According to HSE06, a Ca interstitial in tetragonal CaCu2O4 (calcium copper oxide) (I4_1/a) (remark: further charges may be stable) has a transition level above valence band (+2/+1) of 0.99 eV, a transition level below conduction band (+2/+1) of 1.28 eV, a transition level above valence band (+1/0) of 1.37 eV and a transition level below conduction band (+1/0) of 0.90 eV. According to r²SCAN with HSE06 band edges, an Ag interstitial in tetragonal Ag1 Cu2 P1 S4 (I-42m) (remark: further charges may be stable) has a transition level above valence band (+1/-1) of 1.82 eV and a transition level below conduction band (+1/-1) of 0.71 eV.